First-principles data

Crystal, Symmetry, Theory, Mean distance from the Se site to its first shell of neighbours [Å]
WMo3Se12, Pm, rVV10, 2.444
Ge2Sb2Se5, #8, PBE, 2.892